Computed values

the gas-phase reaction YCp2Br → YCp2 + Br was studied in PBE0-D3(BJ), where its Y-Br bond distance to the departing ligand in the reactant complex equals 2.660 Å, its total Wiberg-Mayer bond order to the leaving ligand equals 0.85, its relaxed bond force constant k$_{relaxed}$ for the bond that dissociates equals 129 N/m, its QTAIM charge of the leaving ligand in the reactant equals -0.75 e and its vertical bond dissociation energy, electronic energy only equals 488 kJ mol⁻¹.